Relaxed structures from a DFT study of the aqueous cleavage of the B-N bond of B(NH2)2-NHB(NH2)2 (a cluster model of boron nitride) by HF; 3 further explicit waters

They can include metastable forms and fragments. Learned potentials proposed many of the starting structures.

The reactants' complex (2 B, 1 F, 16 H, 5 N and 3 O atoms, singlet), relaxed in B3LYP-D4 in a continuum of water:
27
pbc="F F F"
N 1.72 -0.218 2.071
B 0.337 0.03 1.738
N -0.698 -0.578 2.499
N 0.064 0.847 0.566
B -1.143 1.322 -0.005
N -1.04 1.83 -1.449
N -2.414 1.352 0.585
F -0.295 -0.199 -2.857
O 2.29 -0.035 -2.195
O 2.091 -2.064 -0.179
O -0.537 -2.165 -1.153
H 2.429 0.46 1.801
H 1.952 -0.669 2.953
H -1.656 -0.67 2.182
H -0.488 -1.166 3.299
H 0.893 1.02 0
H -0.759 1.008 -2.095
H -1.909 2.242 -1.806
H -2.594 1.108 1.552
H -3.232 1.706 0.099
H -0.487 -1.414 -1.808
H 2.341 -0.717 -1.492
H 1.345 -0.074 -2.484
H 1.156 -2.171 -0.475
H 2.023 -1.506 0.63
H -1.083 -1.823 -0.429
H -0.305 2.541 -1.55

The products' complex (2 B, 1 F, 16 H, 5 N and 3 O atoms, singlet), relaxed in B3LYP-D4 in a continuum of water:
27
pbc="F F F"
N 2.454 -1.364 1.084
B 2.291 -0.038 0.592
N 2.165 1.075 1.51
N 2.141 0.197 -0.827
B -1.486 -1.211 -1.028
N -1.187 -1.28 0.453
N -2.7 -0.157 -1.244
F -2.04 -2.448 -1.558
O -1.618 2.512 -0.553
O -0.716 1.162 1.599
O -0.382 -0.82 -1.851
H 2.458 -2.179 0.482
H 2.525 -1.584 2.071
H 2.461 0.948 2.475
H 2.399 2.008 1.178
H -1.222 2.089 0.258
H 0.368 -0.407 -1.371
H -0.335 -1.812 0.64
H -2.393 0.81 -1.031
H -3.516 -0.364 -0.659
H -3.018 -0.168 -2.218
H 2.246 1.146 -1.177
H -0.871 2.646 -1.154
H 0.271 1.195 1.627
H -0.907 0.252 1.198
H 2.548 -0.475 -1.473
H -1.936 -1.734 0.979

An intermediate (2 B, 1 F, 16 H, 5 N and 3 O atoms, singlet), relaxed in B3LYP-D4 in a continuum of water:
27
pbc="F F F"
N -1.032 2.464 0.607
B -1.261 1.063 0.791
N -1.598 0.578 2.129
N -1.077 0.126 -0.271
B -0.367 0.326 -1.574
N 1.181 0.751 -1.322
N -0.352 -0.934 -2.415
F -0.888 1.493 -2.287
O 2.263 -1.193 0.596
O 0.79 -2.937 -0.962
O 0.942 -0.343 2.919
H -0.894 2.871 -0.312
H -1.227 3.148 1.33
H -1.999 1.239 2.791
H -2.085 -0.315 2.191
H -1.2 -0.849 -0.011
H 1.654 0.079 -0.688
H 1.726 0.813 -2.188
H 0.346 -2.216 -1.526
H -1.301 -1.244 -2.631
H 0.123 -0.811 -3.312
H 1.766 -0.925 1.403
H 0.062 -3.405 -0.528
H 1.234 1.67 -0.871
H 1.714 -1.883 0.154
H 0.047 0.035 2.689
H 1.435 0.4 3.299

An intermediate (2 B, 1 F, 16 H, 5 N and 3 O atoms, singlet), relaxed in B3LYP-D4 in a continuum of water:
27
pbc="F F F"
N -1.723 2.606 1.261
B -1.436 1.268 0.922
N -2.4 0.24 0.877
N 0.003 0.904 0.593
B 0.413 0.854 -0.976
N -0.401 -0.208 -1.688
N 1.903 0.585 -1.063
F 0.079 2.198 -1.449
O 2.967 -1.408 0.45
O -0.917 -2.527 -0.384
O 0.593 -1.808 1.807
H -2.659 2.932 1.477
H -1.023 3.34 1.257
H -2.179 -0.723 0.652
H -3.381 0.402 1.078
H 1.488 -1.746 1.397
H -1.358 0.105 -1.864
H -0.002 -0.422 -2.604
H 2.446 1.395 -0.754
H 2.19 0.411 -2.029
H 0.636 1.573 1.044
H 2.564 -0.691 -0.15
H 3.175 -2.147 -0.141
H -0.678 -1.686 -0.909
H -0.557 -3.265 -0.897
H 0.229 -0.015 1.012
H 0.031 -2.168 1.08

An intermediate (2 B, 1 F, 16 H, 5 N and 3 O atoms, singlet), relaxed in B3LYP-D4 in a continuum of water:
27
pbc="F F F"
N 2.76 0.302 1.726
B 1.886 -0.024 0.669
N 2.311 -0.381 -0.628
N 0.388 0.012 0.934
B -0.394 1.3 0.444
N -1.817 1.259 0.904
N -0.342 1.374 -1.142
F 0.353 2.443 0.895
O -3.152 -1.131 0.163
O -0.352 -1.166 -2.389
O -0.746 -2.228 -0.119
H 3.77 0.298 1.628
H 2.436 0.601 2.64
H 1.685 -0.714 -1.353
H 3.293 -0.428 -0.881
H 0.227 -0.048 1.945
H -2.345 2.082 0.609
H -2.763 -0.249 0.403
H -0.061 -0.879 0.534
H 0.564 1.73 -1.465
H -1.054 2.02 -1.496
H -2.33 -1.689 0.073
H -1.093 -1.386 -2.971
H -1.89 1.217 1.923
H -0.482 0.453 -1.622
H -0.337 -3.081 0.085
H -0.515 -1.689 -1.509
